Calculated properties

At the r2SCAN+rVV10 level, Ba6Sb2NSe (space group P21/c) shows an average Bader charge of Ba of 1.21 e, an average Bader charge of Sb of -1.96 e, an average Bader charge of N of -1.89 e and an average Bader charge of Se of -1.49 e.

At the r²SCAN level, Sc3Pd2Al3Si (space group P-62m) shows a σ_abs/V for a small spherical nanoparticle in water at λ = 400–700 nm of 17 μm²/μm³ and a σ_abs/V for a small spherical nanoparticle in water at λ = 700–1350 nm of 4.0 μm²/μm³.

According to r2SCAN+rVV10, Mg4In3Bi2 (space group P-1) has an In 5s contribution to N(EF) in states per eV per In atom of 0.12, an In 5p contribution to N(EF) in states per eV per In atom of 0.47, a Bi 6s contribution to N(EF) in states per eV per Bi atom of 0.035 and a Bi 6p contribution to N(EF) in states per eV per Bi atom of 0.41.

According to r²SCAN, HfFeSn (space group P-62m) has a number of 5p electrons per tin atom in filled states of 3.0 and a centre of gravity of the occupied Sn 5p states with respect to the Fermi energy of -3.49 eV.

According to r²SCAN, Co8Rh (space group I4/mmm) has a 11 component of the elastic stiffness tensor in Voigt notation of 378 GPa, a 12 component of the elastic stiffness tensor in Voigt notation of 77.5 GPa, a 13 component of the elastic stiffness tensor in Voigt notation of 175 GPa, a 33 component of the elastic stiffness tensor in Voigt notation of 280 GPa, a 44 component of the elastic stiffness tensor in Voigt notation of 155 GPa and a 66 component of the elastic stiffness tensor in Voigt notation of 60.6 GPa.

At the r²SCAN level, Co2MoWP4 (space group P-6m2) shows a W 5d contribution to N(EF) in states per eV per W atom of 0.45, a Mo 4d contribution to N(EF) in states per eV per Mo atom of 0.52, a Co 3d contribution to N(EF) in states per eV per Co atom of 0.80 and a P 3p contribution to N(EF) in states per eV per P atom of 0.22.

At the r²SCAN level, AuBa2Si3 (space group Fmmm) shows a ΔHf of -0.7 eV atom⁻¹.

According to r²SCAN, Sc4Co3Ir (space group Pmmm) has a K0 of 116 GPa.

According to r²SCAN, NpY3Na4S8 (space group R-3m) has an average Bader charge of Na of 0.87 e, an average Bader charge of Y of 2.03 e, an average Bader charge of Np of 1.89 e and an average Bader charge of S of -1.43 e.

According to r²SCAN, Ag2ZrSc3 (space group P4/mmm) has an average Bader charge of Sc of 1.36 e, an average Bader charge of Zr of -0.95 e and an average Bader charge of Ag of -1.56 e.

At the r2SCAN+rVV10 level, C12H10N2S2 (space group P21) shows a hole effective mass along [010] of 3.2 mₑ, a m*h,a of 11 mₑ and a mh* (⊥ ab plane) of 28 mₑ.

At the r²SCAN level, Mg2Rb3H7 (space group I4/mmm) shows an E_above_hull of 4 meV atom⁻¹, an atomization energy per atom of 2.16 eV atom⁻¹ and a theoretical density of 2.73 g cm⁻³.

According to r²SCAN, AlPd5Ge (space group P4/mmm) has a density of states at the Fermi energy of 0.26 per eV per atom.

At the r²SCAN level, Sc2GeSe (space group R-3m) shows a shear modulus of 50.6 GPa, a modulus of elasticity of 125 GPa, a Poisson's ratio σ of 0.24, a theoretical density of 4.80 g cm⁻³, a bulk modulus B of 79.7 GPa and a universal anisotropy factor AU of 0.43.

At the r2SCAN shifted to the HSE06 gap level, AlRb3O3 (space group C2/m) shows a refractive index at 589 nm for light polarized at 34° to a of 1.67, an index of refraction for b-polarized light (589 nm) of 1.68 and a 589 nm refractive index for polarization 48° off the c-axis of 1.69.

At the r²SCAN level, Al2MgCa2Si3O12 (space group P-1) shows a 44 component of the elastic stiffness tensor in Voigt notation of 80.9 GPa, a 55 component of the elastic stiffness tensor in Voigt notation of 74.9 GPa, a 66 component of the elastic stiffness tensor in Voigt notation of 71.4 GPa, a 14 component of the elastic stiffness tensor in Voigt notation of -6.0 GPa, a 15 component of the elastic stiffness tensor in Voigt notation of -23.0 GPa and a 16 component of the elastic stiffness tensor in Voigt notation of 1.7 GPa.

At the r²SCAN level, Zn2MgLa (space group Fm-3m) shows a lightness (L*) of 81, a redness (a*) of 8, a yellowness (b*) of 1 and a chroma C* of 8.

At the r2SCAN+rVV10 level, CaZr4Se8 (space group R-3m) shows an interband ε2 at 3 eV of 3.5 and an interband ε2 at 5 eV of 8.8.

According to r²SCAN, InAu6 (space group R-3) has a ΔHf of 0.0 eV atom⁻¹.

According to r²SCAN, Ta9Te8 (space group P1) has a N(EF) including spin-orbit coupling of 0.40 per eV per atom.

According to r²SCAN, V4SnSe8 (space group C2/m) has a closest V–Se contact distance of 2.43 Å and a closest Sn–Se contact distance of 2.83 Å.

According to r²SCAN, Zn2Ni6Zr3 (space group Im-3m) has an interband ε2 at 3 eV of 12 and an interband ε2 at 5 eV of 7.9.

At the r²SCAN level, WAg3O3F3 (space group R3) shows an in-plane (ab) hole effective mass of 2.4 mₑ.

At the r²SCAN level, LaRh2O6 (space group P-31m) shows a dE_g/dP of -0.8 meV/GPa, a calculated derivative of the band gap with respect to ln V of 0.11 eV, a calculated volume deformation potential of the minimum direct band gap of -0.13 eV, a volume dependence of the magnetic moment, ∂ln m/∂ln V of 0.31 and a bulk modulus B of 144 GPa.

At the r2SCAN+rVV10 level, Pb2SiSe4 (space group P21/c) shows an average Bader charge of Pb of 0.98 e, an average Bader charge of Si of 2.23 e and an average Bader charge of Se of -1.05 e.

According to r2SCAN+U, Li4FeO4 (space group P-1) has an E_above_hull of 64 meV atom⁻¹ and a theoretical density of 2.79 g cm⁻³.

At the r²SCAN level, ReHfSi2 (space group Pbam) shows a mean atomic volume of 15 Å³ per atom.

At the r2SCAN+rVV10 level, Rb2Na2PuSe4 (space group C2/m) shows a closest Na–Se contact distance of 2.73 Å, a closest Pu–Se contact distance of 2.86 Å and a closest Rb–Se contact distance of 3.42 Å.

According to r²SCAN, ZrMgY (space group Pmmn) has an average Bader charge of Y of 0.97 e, an average Bader charge of Mg of -0.43 e and an average Bader charge of Zr of -0.54 e.

According to r²SCAN, SrCaAu2As2 (space group P-3m1) has a σ_abs/V for a small spherical nanoparticle in water at λ = 400–700 nm of 11 μm²/μm³ and a σ_abs/V for a small spherical nanoparticle in water at λ = 700–1350 nm of 3.0 μm²/μm³.

At the r²SCAN level, CuPt6Rh (space group P4/mmm) shows a mean atomic volume of 15 Å³ per atom.

At the r2SCAN+U level, Mg2FeO3 (space group Cm) shows a mean atomic volume of 10 Å³ per atom.